We ran DFT (r2SCAN) on Pb3La5S (space group P6_3/mcm) (remark: metallic, and in good metals electrons carry most of the heat) and found that its Pugh's ratio B/G is 1.75, its vl is 3.55 km s⁻¹, its shear wave velocity is 2.02 km s⁻¹, its vm is 2.25 km s⁻¹, its Debye temperature is 210 K and its minimum lattice thermal conductivity is 0.42 W/(m K).
We ran DFT (r2SCAN) on Mg2PdBi (space group P4/mmm) (remark: metallic, and in good metals electrons carry most of the heat) and found that its Pugh's ratio B/G is 4.81, its vl is 3.31 km s⁻¹, its shear wave velocity is 1.33 km s⁻¹, its vm is 1.51 km s⁻¹, its Debye temperature is 163 K and its minimum lattice thermal conductivity is 0.44 W/(m K).
We ran DFT (r2SCAN) on In9Pd2Ba (space group P6/mmm) (remark: metallic, and in good metals electrons carry most of the heat) and found that its Pugh's ratio B/G is 9.14, its vl is 2.86 km s⁻¹, its shear wave velocity is 0.88 km s⁻¹, its vm is 1.01 km s⁻¹, its Debye temperature is 102 K and its minimum lattice thermal conductivity is 0.30 W/(m K).
When MoThB4 (space group Cmmm) is calculated with DFT (r2SCAN) (remark: metallic, and in good metals electrons carry most of the heat), the Pugh's ratio B/G is 1.17, the vl is 7.32 km s⁻¹, the shear wave velocity is 4.63 km s⁻¹, the vm is 5.09 km s⁻¹, the Debye temperature is 674 K and the minimum lattice thermal conductivity is 1.8 W/(m K).
We ran r²SCAN+rVV10 on C12H14Cl2N2O8 (space group P-1) and found that its Pugh's ratio B/G is 2.51, its vl is 3.88 km s⁻¹, its shear wave velocity is 1.98 km s⁻¹, its vm is 2.22 km s⁻¹, its Debye temperature is 309 K and its minimum lattice thermal conductivity is 0.95 W/(m K).
We ran DFT (r2SCAN) on AlY4Si4 (space group C2/m) (remark: metallic, and in good metals electrons carry most of the heat) and found that its Pugh's ratio B/G is 1.42, its vl is 6.40 km s⁻¹, its shear wave velocity is 3.86 km s⁻¹, its vm is 4.27 km s⁻¹, its Debye temperature is 461 K and its minimum lattice thermal conductivity is 1.0 W/(m K).
When Rb2Ti4O9 (space group C2/m) is calculated with DFT (r2SCAN), the Pugh's ratio B/G is 2.04, the vl is 5.58 km s⁻¹, the shear wave velocity is 3.03 km s⁻¹, the vm is 3.39 km s⁻¹, the Debye temperature is 418 K and the minimum lattice thermal conductivity is 1.1 W/(m K).
When VRh2Zn (space group Pmmm) is calculated with DFT (r2SCAN) (remark: metallic, and in good metals electrons carry most of the heat), the Pugh's ratio B/G is 2.76, the vl is 5.67 km s⁻¹, the shear wave velocity is 2.80 km s⁻¹, the vm is 3.14 km s⁻¹, the Debye temperature is 394 K and the minimum lattice thermal conductivity is 1.1 W/(m K).
We ran DFT (r2SCAN) on Ga2Ba2Ge (space group C2/m) (remark: metallic, and in good metals electrons carry most of the heat) and found that its Pugh's ratio B/G is 1.60, its vl is 3.46 km s⁻¹, its shear wave velocity is 2.02 km s⁻¹, its vm is 2.24 km s⁻¹, its Debye temperature is 212 K and its minimum lattice thermal conductivity is 0.42 W/(m K).
When In5Pt2Sc4 (space group P2/m) is calculated with DFT (r2SCAN) (remark: metallic, and in good metals electrons carry most of the heat), the Pugh's ratio B/G is 1.91, the vl is 4.13 km s⁻¹, the shear wave velocity is 2.29 km s⁻¹, the vm is 2.55 km s⁻¹, the Debye temperature is 274 K and the minimum lattice thermal conductivity is 0.63 W/(m K).
When AgPdGaO4 (space group Imma) is calculated with DFT (r2SCAN), the Pugh's ratio B/G is 3.93, the vl is 5.60 km s⁻¹, the shear wave velocity is 2.44 km s⁻¹, the vm is 2.76 km s⁻¹, the Debye temperature is 360 K and the minimum lattice thermal conductivity is 1.1 W/(m K).
When Cu2SO4 (space group Fddd) is calculated with r²SCAN+rVV10, the Pugh's ratio B/G is 2.94, the vl is 4.88 km s⁻¹, the shear wave velocity is 2.36 km s⁻¹, the vm is 2.66 km s⁻¹, the Debye temperature is 344 K and the minimum lattice thermal conductivity is 1.0 W/(m K).